formula; symmetry; theory; result
La2AlSi; Pmc21, no. 26; DFT-r2SCAN; average DOS within approximately ±0.4 eV of the Fermi level 0.831 states/eV per atom
CoPdNi4; C2/m, no. 12; BEEF-vdW; "average DOS within approximately ±0.4 eV of the Fermi level 1.333 states/eV per atom; spin polarization near the Fermi level -71.07 %; maximum site-projected spin moment 1.803 Bohr magnetons"